- ordered Cs0.75K0.25NaSe [#215]: RPBE (remark: doubtful: it includes the strain energy of another functional's geometry) energy of mixing ΔE_mix (reference states: KNaSe and CsNaSe, both in space group F-43m) 5.987 meV per atom